DFT results

Formula	Symmetry	System	Functional	Remark	Gallium-69 contact hyperfine constant [MHz]	Anisotropic part (A∥ − a$_{iso}$)/2 of the ⁶⁹Ga hyperfine interaction [MHz]
wurtzite gallium(III) nitride	No. 186	manganese-for-gallium substitution, charge +2, spin 1, about C3v symmetry, nucleus: Ga with 4 N at 1.94 to 1.97 Å, 6.08 Å from the atom with the most spin, mean of 6 alike	DD-PBE0 on HSE06 geometries	the isotropic part lacks core polarization	1.15	0.07
monoclinic gallia	-	complex of a hydrogen interstitial defect and an iron-for-gallium substitution, charge +1, spin 5/2, on the Ga site with 6 O at a mean 2.00 Å, about Cs symmetry, nucleus: Ga with 4 O at 1.83 to 1.85 Å, 3.31 Å from the atom with the most spin, mean of 2 alike	PBEsol on HSE06 geometries	the isotropic part lacks core polarization	10.1	1.04